Simulation summary

r2SCAN+U predicts that rhombohedral As2CoO6Ti (R3) has a highest magnetic moment on any atom of 2.60 μB, a μ_0M_s of 0.00 T and an energy change from FM to the most stable non-FM ordering of -1.9 meV per magnetic atom.
DFT (r2SCAN) gives NaNiCo2O6 (C2/m) (remark: the magnetic order is undecided) a highest magnetic moment on any atom of 0.43 μB, a μ_0M_s of 0.10 T, a spin polarization ratio at the Fermi energy (absolute value) of 100 % and an energy change from FM to the most stable non-FM ordering of 0.0 meV per magnetic atom.
DFT (r2SCAN) predicts that triclinic As2Fe2O7 (P1) has a highest magnetic moment on any atom of 3.57 μB, a μ_0M_s of 0.00 T and an energy change from FM to the most stable non-FM ordering of -253 meV per magnetic atom.
r2SCAN+U gives triclinic Cs4Fe3O12 (P-1) (remark: the magnetic order is undecided) a highest magnetic moment on any atom of 3.95 μB, a μ_0M_s of 0.12 T, a spin polarization ratio at the Fermi energy (absolute value) of 12 % and an energy change from FM to the most stable non-FM ordering of -25 meV per magnetic atom.
r2SCAN+rVV10 gives orthorhombic CoO2Rb (Ima2) a highest magnetic moment on any atom of 2.53 μB, a μ_0M_s of 0.00 T and an energy change from FM to the most stable non-FM ordering of -251.4 meV per magnetic atom.
DFT (r2SCAN) gives Rb5Co2S5 (P21/m) a highest magnetic moment on any atom of 2.42 μB, a μ_0M_s of 0.03 T and an energy change from FM to the most stable non-FM ordering of -60 meV per magnetic atom.
r2SCAN+U predicts that tetragonal Cl6KMn2 (I-42m) has a highest magnetic moment on any atom of 4.23 μB, a μ_0M_s of 0.46 T, a spin polarization ratio at the Fermi energy (absolute value) of 100 % and an energy change from FM to the most stable non-FM ordering of 42 meV per magnetic atom.
r2SCAN+U+rVV10 gives Ni(OH)3 (C2) a highest magnetic moment on any atom of 1.70 μB, a μ_0M_s of 0.00 T and an energy change from FM to the most stable non-FM ordering of -1 meV per magnetic atom.
r2SCAN+U predicts that trigonal F6MnPd (P312) has a highest magnetic moment on any atom of 3.98 μB, a μ_0M_s of 0.00 T and an energy change from FM to the most stable non-FM ordering of -20.5 meV per magnetic atom.
DFT (r2SCAN) predicts that tetragonal FeMnO4Sc (P4_122) has a highest magnetic moment on any atom of 3.92 μB, a μ_0M_s of 0.00 T and an energy change from FM to the most stable non-FM ordering of -328 meV per magnetic atom.
r2SCAN+U gives rutile CrO2 (P42/mnm) a highest magnetic moment on any atom of 1.91 μB, a μ_0M_s of 0.82 T, a spin polarization ratio at the Fermi energy (absolute value) of 100 % and an energy change from FM to the most stable non-FM ordering of 167 meV per magnetic atom. In the lab, it shows a saturation magnetisation of 0.628 T (approximate value).
r2SCAN+U predicts that Fe4SiO5(PO4)F (Cc) has a highest magnetic moment on any atom of 3.93 μB, a μ_0M_s of 0.00 T and an energy change from FM to the most stable non-FM ordering of -68 meV per magnetic atom.
DFT (PBE) predicts that picotpaulite (Fe2S3Tl) has a highest magnetic moment on any atom of 2.21 μB, a μ_0M_s of 0.00 T and an energy change from FM to the most stable non-FM ordering of -169 meV per magnetic atom.
r2SCAN+U gives PbMnO3 (P4mm) a highest magnetic moment on any atom of 2.56 μB, a μ_0M_s of 0.58 T, a spin polarization ratio at the Fermi energy (absolute value) of 77 % and an energy change from FM to the most stable non-FM ordering of 11 meV per magnetic atom.
r2SCAN+U predicts that tetragonal Ba2BiCoO6 (P4_2/mnm) has a highest magnetic moment on any atom of 2.91 μB, a μ_0M_s of 0.00 T and an energy change from FM to the most stable non-FM ordering of -125 meV per magnetic atom.
r2SCAN+U predicts that triclinic MoO3Sr (P-1) has a highest magnetic moment on any atom of 1.03 μB, a μ_0M_s of 0.00 T and an energy change from FM to the most stable non-FM ordering of -90 meV per magnetic atom.
r2SCAN+rVV10 predicts that Ag2ReI2Cl4 (I4/mmm) has a highest magnetic moment on any atom of 1.59 μB, a μ_0M_s of 0.00 T, a spin polarization ratio at the Fermi energy (absolute value) of 0.0 % and an energy change from FM to the most stable non-FM ordering of -60 meV per magnetic atom.
DFT (r2SCAN) gives BaFeON (Cmce) a highest magnetic moment on any atom of 3.18 μB, a μ_0M_s of 0.00 T and an energy change from FM to the most stable non-FM ordering of -476 meV per magnetic atom.
DFT (r2SCAN) predicts that monoclinic As2O6Rh (C2/m) has a highest magnetic moment on any atom of 0.71 μB, a μ_0M_s of 0.00 T and an energy change from FM to the most stable non-FM ordering of -8 meV per magnetic atom.
r2SCAN+rVV10 gives tetragonal AgInMn2Te4 (I-42m) a highest magnetic moment on any atom of 4.32 μB, a μ_0M_s of 0.00 T and an energy change from FM to the most stable non-FM ordering of -67 meV per magnetic atom.
DFT (r2SCAN) gives orthorhombic AsCrO3 (Pnma) a highest magnetic moment on any atom of 2.45 μB, a μ_0M_s of 0.00 T and an energy change from FM to the most stable non-FM ordering of -3 meV per magnetic atom.
DFT (PBE) predicts that cubic CeInRh2 (Fm-3m) has a highest magnetic moment on any atom of 0.30 μB, a μ_0M_s of 0.06 T, a spin polarization ratio at the Fermi energy (absolute value) of 31 % and an energy change from FM to the most stable non-FM ordering of 1.5 meV per magnetic atom.
r2SCAN+U+rVV10 gives orthorhombic F6KMoV (Pmmm) a highest magnetic moment on any atom of 2.25 μB, a μ_0M_s of 0.00 T and an energy change from FM to the most stable non-FM ordering of -61 meV per magnetic atom.
DFT (PBE) gives rhombohedral Fe13La2Si4 (R3m) a highest magnetic moment on any atom of 2.21 μB, a μ_0M_s of 1.09 T, a spin polarization ratio at the Fermi energy (absolute value) of 14 % and an energy change from FM to the most stable non-FM ordering of 47 meV per magnetic atom.